Computed values

| Crystal | Space group | Case | Theory | Remark | Result |
|---|---|---|---|---|---|
| diamond (carbon) | - | Zr substitutional | DD-RSH-CAM | - | zero phonon line (electron capture at charge +1) 4.91 eV; relaxation energy (electron capture at charge +1) 0.35 eV; mean phonon energy (electron capture at charge +1) 92 meV; lower bound on the Huang Rhys factor (electron capture at charge +1) 3.8; classical barrier to nonradiative capture (electron capture at charge +1) 14.83 eV; emission peak if radiative (electron capture at charge +1) 4.56 eV |
| CaF2 | Fm-3m | interstitial W | r2SCAN with HSE06 band edges | a lower state may be missing; an unsure finite-size correction | zero phonon line (electron capture at charge +3) 4.99 eV; relaxation energy (electron capture at charge +3) 1.34 eV; mean phonon energy (electron capture at charge +3) 55 meV; lower bound on the Huang Rhys factor (electron capture at charge +3) 24.5; classical barrier to nonradiative capture (electron capture at charge +3) 2.48 eV; emission width at 300 K (electron capture at charge +3) 0.72 eV |